Within r²SCAN, KBaBiTeO6 (R3) is found to have a magnetic moment of 0.00 μB per atom.

The (11-1) surface of YThB5 (P21/c) was studied in r²SCAN, where its surface energy equals 1.54 J/m².

Within HSE, ordered Cd0.5Zn0.5As2 (Pc) is found to have a calculated least direct gap of 1.67 eV.

Within r2SCAN+D4, Th2CH2 (P-3m1) is found to have a density of 10.06 g/cm³, an energy above competing phases of -112 meV/atom and a states at Fermi level of 0.22 per eV per atom.

Within r²SCAN, Zr3V5Si (C2/m) is found to have a formation energy of -0.19 eV per atom.

Within r²SCAN, Ni6SbO8 (Fm-3m) is found to have a density of 6.52 g/cm³, an energy above competing phases of 139 meV/atom, a cohesive energy of 4.65 eV/atom and a states at Fermi level of 0.53 per eV per atom.

CdCu2Te4Ti (P-42m) (temperature: 600, bands: hse06, carriers: holes, doping: 19) was studied in r2SCAN's bands fitted to HSE06's (with spin-orbit coupling), where its band gap of the bands used, in HSE06 with spin-orbit coupling equals 1.01 eV.

the Si10Ta2W3(15-1) surface (C2/m) was studied in r²SCAN, where its work function equals 5.00 eV.

Cd2GeTe4 (I-4) (temperature: 600, bands: hse06, carriers: electrons, doping: 19) was studied in AMSET without the carriers' screening of phonons (r2SCAN's bands fitted to HSE06's, with spin-orbit coupling), where its mobility of electrons at 600 K by AMSET equals 104 cm²/(V s), its mobility of electrons at 600 K by AMSET along the second-best axis equals 102 cm²/(V s), its share of polar phonons in the pure crystal's scattering of electrons at 600 K equals 91 %, its rate at which polar phonons scatter electrons in the pure crystal at 600 K equals 56.0 per ps, its mobility with 10¹⁹ electrons per cm³ at 600 K by AMSET equals 77 cm²/(V s) and its conductivity with 10¹⁹ electrons per cm³ at 600 K by AMSET equals 124 S/cm.

Within G0W0 from r2SCAN (with r2SCAN's spin-orbit coupling added), ordered W0.5Mo0.5SeS (P-6m2) is found to have a calculated least direct gap by G0W0 with spin-orbit coupling of 1.34 eV and a calculated excess of the least direct gap over the band gap by G0W0 with spin-orbit coupling of 0.12 eV.

Bi3Tl (Pm-3m) was studied in r2SCAN+rVV10, where its density equals 11.21 g/cm³, its energy above competing phases equals 125 meV/atom, its cohesive energy equals 2.38 eV/atom and its states at Fermi level equals 0.44 per eV per atom.

Within r2SCAN+rVV10, Al2Ge7Se (I-4m2) is found to have a magnetic moment of 0.00 μB per atom.

Within r2SCAN+U, Ag2CoFeO4 (R-3m) is found to have a bulk modulus of 166 GPa.

Within r²SCAN, Sc2PbN (P63/mmc) is found to have a phonon-limited resistivity at 300 K of 18.8 μΩ cm.

Within an optimally tuned hybrid (PBE-based, with a spin-orbit correction), GaAlGeSiAs2 (P3m1) is found to have a calculated excess of the least direct gap over the band gap, by the optimally tuned hybrid of 0.00 eV.

Within a learned potential, quasi-harmonic to first order, on a structure that the potential relaxed and DFT didn't, CoMn9N12Zn2 (Fmmm) is found to have a thermal expansion along c at 300 K by a learned potential of 10.3 10⁻⁶/K.